Calculated properties

amorphous In-Ga-Zn-O (In:Ga:Zn = 2:1:1), Zn atom (with a share of the trapped electrons; neighbours O at 1.88 and 2.03 Å; H at 1.76 Å; nearest metal In at 2.68 Å; 1.47 Å from the defect) at an O vacancy holding one H (charge -1; as H on metal; the missing O was bonded to 2 In and 2 Zn; nearest metals Zn at 1.5 Å, In at 2.1 Å, In at 2.2 Å, Zn at 2.4 Å and In at 3.4 Å) by HSE06 on r²SCAN geometries (remark: such values missed their lab check; a learned potential made the glass; it may ionize in a larger cell; metals trap two of the electrons, and in HSE06 such forms are almost never as stable as charge +1) → ⁶⁷Zn NQCC (C_Q) -17.8 MHz, quadrupolar asymmetry 0.76
charge-compensated Sr-doped tetragonal HfO<sub>2</sub> (P42/nmc) with Sr on 3.12% of cation sites and vacancies on 1.56% of O sites, Hf<sub>31</sub>SrO<sub>63</sub> SQS supercell, one configuration, matched to the polar phase's (111) plane at -3% biaxial strain, own lowest-energy orientation by r²SCAN+rVV10 (remark: this method missed its lab check; the tetragonal cell is distorted, and is tetragonal only on average) → total energy relative to the ferroelectric orthorhombic (Pca2_1) film 3.0 meV per formula unit
CH on Ir(111) with 16.5 preadsorbed Si atoms per nm², A = 1.03 nm² by r²SCAN+rVV10//rev-vdW-DF2 (remark: the same calculation in rev-vdW-DF2 missed its lab check on clean surfaces; the surface itself rearranges; the layer rearranges into a lower form than its reference; the layer has a lower arrangement that the search missed; the layer is metastable) → formation energy relative to CH<sub>4</sub>(g) and H<sub>2</sub>(g) -0.10 eV, adsorption energy penalty vs. the clean surface (positive = weaker binding) -0.51 eV
otherwise hydrogen-covered Si<sub>0.5</sub>Ge<sub>0.5</sub>(001)-(2×1) surface, epitaxially strained to the Si lattice parameter (−2.0%), reaction Si2H6(g) → SiH3* + SiH3* (dissociative adsorption; SiH3 goes to the Si atom and SiH3 to the Ge atom) at the two atoms of one dimer (bare Si and bare Ge), surface supercell of 2.36 nm² by r²SCAN+rVV10 (remark: this method missed its lab check on barriers; one random arrangement of the alloy) → ΔE‡ (from the adsorbed state) 0.70 eV, energy of the transition state above the separated reactants 0.15 eV, reverse barrier 2.52 eV, energetic span δE, max(E<sub>j</sub> − E<sub>i</sub>) with state j after state i 0.70 eV
a free-standing (111) film of 5 cation layers cut from monoclinic (P21/c) Hf0.5Zr0.5O2, Hf and Zr in alternate planes, 1×2 cell, bare by r²SCAN+rVV10 (remark: not checked against measurements) → interlayer spacing between cation layers 1 and 2 (numbered from the surface, averaged over both faces) 2.818 Å, interlayer spacing between cation layers 2 and 3 (numbered from the surface, averaged over both faces) 2.830 Å
the aqueous reaction HF + [BF(OH)3]⁻ → H2O + [BF2(OH)2]⁻, undissociated molecules at 1 mol/L in pure water, no explicit solvent by LC-ωPBE-D3(BJ)/SMD//B3LYP-D4 (remark: ωB97M-V favors borates' fluorination far too much, to judge by measurements; the continuum hydrates HF too weakly) → ΔG<sub>rxn</sub> at 25 °C -54.5 kJ/mol
single Al atom adsorbed on the fcc Cu(100) surface in each periodic cell, simulation cell covering 102 Å² of surface by r²SCAN → avg. Cu-Al bond length, deposit–substrate 2.42 Å
gas-phase ion-pair formation e⁻ + NMe2Pr → (CH3)2NCH2CH2⁺ (rearranged) + CH3⁻ + e⁻, parent molecule: N,N-dimethylpropylamine by PBE0-D3(BJ)//ωB97X-D3(BJ) (remark: not checked against measurements) → thermochemical threshold at 0 K 8.46 eV
vacuum-separated ZrO<sub>2</sub> (001) slab containing 2 cation planes and constructed from the non-centrosymmetric orthorhombic structure (space group Pca2_1), P<sub>s</sub> along c, 1 × (OH⁻ on the + face, H⁺ on the − face) adsorbed per cell of area 27 Å² by HSE06 on r²SCAN+rVV10 geometries (remark: not checked against measurements) → parent-crystal ΔE vs. bulk monoclinic (P21/c) 62.7 meV per cation
Al on Ta's site in amorphous Cu50Ta50, mean over sites by PBEsol on r²SCAN geometries (remark: the same calculation in r2SCAN missed its lab check; a learned potential made the glass; only 2 sites gave a value; sites were chosen for an easy hop of the host's atom) → Q − Q<sub>self</sub> for the vacancy hop, with Ta as the self-diffusing atom (barrier difference less binding) -0.18 eV
amorphous InGaZnO<sub>4</sub> with a low mass density of 5.53 g cm⁻³, Ga atom (bonded to 4 O; 3.52 Å from the defect) at an O vacancy holding two H (charge +2; as one H on metal and a hydroxyl; the missing O was bonded to 1 In and 2 Ga; nearest metals Ga at 1.7 Å, In at 2.2 Å, Ga at 2.5 Å, Zn at 3.0 Å and Ga at 3.5 Å) by r²SCAN (remark: not checked against measurements; a learned potential made the glass; without the cell's charged background, about 0.2 eV higher per unit of positive charge; with the core hole its sign may differ) → initial-state Ga 1s core-level shift (CLS) from the mean Ga binding energy in the defect-free film -0.23 eV, Ga 1s binding energy shift without final-state effects, relative to the same atom in the absence of the defect 0.07 eV
single Rh adatom on Rh(111) with 25% of the surface-layer atoms replaced by Sn by transition-state theory on r²SCAN+rVV10 with PBEsol's prefactor (remark: not checked against measurements; the slab's magnetism may be an artefact; the added element's arrangement is assumed) → surface-diffusion hop rate per path, lowest-barrier direction, 25 °C 1.9e+07 s⁻¹, surface-diffusion hop rate per path, lowest-barrier direction, 100 °C 1.9e+08 s⁻¹, surface-diffusion hop rate per path, lowest-barrier direction, 250 °C 2.4e+09 s⁻¹, surface-diffusion hop rate per path, lowest-barrier direction, 400 °C 1e+10 s⁻¹
adsorbed Al(CH<sub>3</sub>) on Mo(111) by RPBE//rev-vdW-DF2 (remark: the same calculation in rev-vdW-DF2 missed its lab check) → formation energy relative to Al(s), CH<sub>4</sub>(g) and H<sub>2</sub>(g) -0.68 eV
gaseous Zn(tBu), name: (tert-butyl)zinc by binary-encounter-Bethe (BEB) theory on Hartree-Fock orbitals with an ωB97M-V threshold (remark: not checked against measurements) → electron-impact total ionization cross section (TICS) at 50 eV 13.6 Å², electron-impact total ionization cross section (TICS) at 70 eV 14.2 Å², electron-impact total ionization cross section (TICS) at 100 eV 13.8 Å², electron-impact total ionization cross section (TICS) at 200 eV 11.0 Å², electron-impact total ionization cross section (TICS) at 500 eV 6.70 Å², electron-impact total ionization cross section (TICS) at 1000 eV 4.17 Å²
reaction Ni(OH)(g) + e⁻ → Ni⁺(g) + OH(g) + 2e⁻ by B2GP-PLYP-D3(BJ)//ωB97X-D3(BJ) (remark: not checked against measurements; the double hybrid and the other functionals disagree; spin-contaminated; an electronic state is unsure) → thermochemical threshold at 0 K 10.19 eV
hydrogen-passivated Si(100)-2×1 surface with a single H on every dimer atom, C atom (in C11H21O2; bonded to 4 C; one of 2 alike) of reacted 2,2,6,6-tetramethyl-3,5-heptanedione (enol) (turned into C11H21O2 (with H from the slab, on Si)), coverage = 0.42/nm2 by HSE06 ΔSCF on r²SCAN+rVV10 geometries (remark: its lab check passed, but had no case like this; other products may be lower) → C 1s core-level binding energy (CLBE, from the surface's pre-adsorption vacuum level, aligned to one measured peak) 289.58 eV
a-Al<sub>2</sub>O<sub>3</sub>/a-In<sub>3</sub>GaZn<sub>2</sub>O<sub>8</sub> interface with a nearby oxygen vacancy, layer: amorphous Al<sub>2</sub>O<sub>3</sub>, distance from interface 2: 3.2 Å, bonded atoms: 3 Al by TASK (remark: one site in one model; one charge is only metastable; a nearby site is lower; a lower state of another sort isn't counted; not converged with the cell's size; a lower structure may be missing; the same calculation in HSE06 missed its lab check) → trap energy E<sub>T</sub> − E<sub>V</sub> for the +2/+1 transition, with respect to the a-In<sub>3</sub>GaZn<sub>2</sub>O<sub>8</sub> valence band 3.24 eV, trap energy E<sub>T</sub> − E<sub>V</sub> for the +2/0 transition, with respect to the a-In<sub>3</sub>GaZn<sub>2</sub>O<sub>8</sub> valence band 2.78 eV
4-layer stack of BN in Ab Bc Cb Ac stacking, sites labeled bottom to top, uppercase for anions and lowercase for cations by rev-vdW-DF2 (remark: not checked against measurements) → out-of-plane distance between the interfacial atomic planes of layers 1 and 2 from the bottom 3.274 Å, out-of-plane distance between the interfacial atomic planes of layers 2 and 3 from the bottom 3.280 Å, out-of-plane distance between the interfacial atomic planes of layers 3 and 4 from the bottom 3.274 Å
reaction cyclo[CH(SiCl2)CHCHCHCH]* → (Cp)* + SiCl2* on Sc/Si-terminated ScSi(010) (axes c < a < b) by optB88-vdW//rev-vdW-DF2 (remark: not checked against measurements; the program warned about an electronic state) → ΔE<sub>rxn</sub> (species adsorbed separately) -1.21 eV
interstitial hydrogen close to the interface between Al<sub>2</sub>O<sub>3</sub> and Al<sub>0.25</sub>Ga<sub>0.75</sub>N(0001), Ga-face (0001) Al<sub>0.25</sub>Ga<sub>0.75</sub>N against a-Al<sub>2</sub>O<sub>3</sub>, interface 1, 5.0 Å into the amorphous side, neighbours 1 O (charge +1) or 2 Al (charge -1) by HSE (remark: one site in one model; shallow levels aren't counted; its depth differs with its charge) → lowest-energy charge state with the Fermi level at the Al<sub>0.25</sub>Ga<sub>0.75</sub>N valence band edge 1 e, thermodynamically stable charge state at E<sub>F</sub> = E<sub>CBM</sub> in Al<sub>0.25</sub>Ga<sub>0.75</sub>N -1 e
amorphous In-Ga-Zn-O (In:Ga:Zn = 4:1:1), O atom (neighbours Ga at 1.94 Å (which has 4 O), Ga at 1.98 Å (3 O), In at 2.23 Å (6 O), In at 2.41 Å (5 O); 1.71 Å from the defect) at an O vacancy (charge 0; the missing O was bonded to 1 In and 2 Ga; nearest metals Ga at 1.4 Å, In at 1.9 Å, Ga at 2.0 Å, In at 3.5 Å and In at 3.6 Å), 1 eV smearing, energy calibration from the experimental ZnO peak position by LAK with a full core hole on r²SCAN geometries (remark: not checked against measurements; a learned potential made the glass) → maximum cross-section σ<sub>max</sub> of the 1st of 2 O K-edge absorption peaks 1.12 Mb, O K-edge absorption cross section at the 2nd of 2 peaks 0.91 Mb
clean MgO(100) surface with an adsorbed W_5 cluster, most favorable stacked or standing-up configuration by r²SCAN+rVV10 → shortest W-W distance in the cluster 2.28 Å, nearest-neighbour distance to surface O 2.04 Å, net atomic charge summed over the cluster, Bader method -0.20 e, Σm_Hirshfeld over the cluster atoms (spin only) 0.0 μB, cluster adhesion energy referenced to the unrelaxed gas-phase cluster in its supported shape (positive means bound) 4.52 eV
clean β-Si<sub>3</sub>N<sub>4</sub>(0001) surface, Cl atom (bonded to Al) of intact adsorbed AlCl3, coverage = 0.67/nm2 by PBEsol ΔSCF on r²SCAN+rVV10 geometries (remark: not checked against measurements; the surface is metastable, as it has a lower form; at best metastable, as a reacted form is lower) → Cl 2p3/2 core-electron binding energy shift (ΔCEBE) relative to Cl bound to Al in an isolated AlCl<sub>3</sub> molecule -1.00 eV
gaseous SiH3(OtBu)⁺, doublet, cation of: (tert-butoxy)silane by ωB97X-D3(BJ) → distance from the silicon centre to a ligand hydrogen atom 1.476 Å, internuclear separation R(Si–O) 1.747 Å, smallest H–Si–H bond angle 113 °, ∠(H–Si–H)_max 115 °, narrowest H–Si–O angle 103 °, widest angle at silicon between Si–H and Si–O bonds 105 °
reaction Al(N(CH3)2)(Cp)* → Al(N(CH3)2)* + (Cp)* on Al-terminated θ-CuAl2(001) by r²SCAN+rVV10//rev-vdW-DF2 (remark: the same calculation in rev-vdW-DF2 missed its lab check) → E<sub>a</sub> from the adsorbed reactant 0.62 eV
F/C54-TiSi<sub>2</sub>(111) adlayer system with atomic F on the Si termination, A = 1.36 nm² by rev-vdW-DF2 (remark: not checked against measurements; the surface itself rearranges; at best metastable in rev-vdW-DF2; may be far too high, as forms that rebuild the surface were set aside) → E<sub>f</sub> per adsorbate at 19.8 nm⁻² (average, referenced to F<sub>2</sub>(g)) -3.68 eV
La-doped HfO<sub>2</sub>/SiO<sub>2</sub> dielectric stack on the (001) surface of silicon, Si atom (bonded to 1 O at 1.73 Å and 2 Si at 2.40 Å; 0.0 Å from the defect's centre; 0.2 Å into the Si from the Si/SiO2 interface at the channel's upper face) at a Si dangling bond (backed by two Si and one O) (charge -1; 0.2 Å into the Si from the Si/SiO2 interface at the channel's upper face) in a stack by HSE06 ΔSCF (remark: atoms' shifts narrowly missed their lab check; one small model of the interface; the frozen core made Si's shifts 12% too large in test molecules) → defect-induced shift in the Si 2p binding energy of the same atom -1.69 eV
ZnF<sub>2</sub>(110), reaction Zn* + F* + HBr(g) → ZnBr* + HF(g) at a top Zn atom (originally bonded to 5 F), cell area 1.65 nm² by ωB97M-V//r²SCAN+rVV10 (remark: not checked against measurements) → reaction energy of the ligand's uptake -0.45 eV
Si–N bond cleavage by HF together with H<sub>3</sub>O⁺ in the silicon nitride cluster model Si(NH<sub>2</sub>)<sub>3</sub>-NHSi(NH<sub>2</sub>)<sub>3</sub> in aqueous solution, reactants plus 3 explicit H2O, preformed etchant complex conc. 1 M, associative mechanism by ωB97M-V/SMD//B3LYP-D4 (remark: this method missed its lab check) → ΔG<sub>RC</sub> relative to isolated reactants (T = 25 °C) -78.4 kJ/mol, G(TS1) − G(separated reactants) for Si–F formation at 25 °C -61.0 kJ/mol, relative Gibbs energy of intermediate 1 (adduct, 25 °C, separated reactants = 0) -123.4 kJ/mol, G(TS2) − G(separated reactants) for H transfer at 25 °C -96.2 kJ/mol, relative Gibbs energy of the adduct INT2 (25 °C, separated reactants as zero) -133.2 kJ/mol, TS3 free energy referenced to the free reactants (Si-O bond making, 25 °C) -82.0 kJ/mol
Al1 N1 (P6<sub>3</sub>mc), silicon on the aluminum sublattice at a threading edge dislocation with b = 1/3⟨11-20⟩, Burgers vector 1/3⟨11-20⟩, line along [0001], glide plane (1-100), core structure: 4 ring, one defect per 10.0 Å of line by r²SCAN (remark: this method missed its lab check in Si; the clean core has a lower form, which was corrected for) → dislocation binding energy of the defect with charge +1, positive if attractive 0.84 eV
fragmentation of an isolated SnCl<sub>3</sub>(OSiH<sub>3</sub>) molecule into SnCl<sub>3</sub>⁻ and SiH<sub>3</sub>O upon electron attachment by PBE0-D3(BJ)//ωB97X-D3(BJ) (remark: not checked against measurements) → thermochemical threshold at 0 K -0.40 eV
bare α-quartz SiO2(0001), closed by siloxane bridges, band of the twist of CH2 bonded to C and N (4 modes per cell) at the reacting site after the step Hf(NEtMe)4 → Hf(NEtMe)3* + NEtMe*, simulation cell of 1.4 nm² by r²SCAN+rVV10 (remark: such values missed their lab check in r2SCAN+rVV10; the product may have lower forms) → lowest harmonic normal-mode frequency within the band 1330 cm-1, maximum harmonic wavenumber among the band's modes 1342 cm-1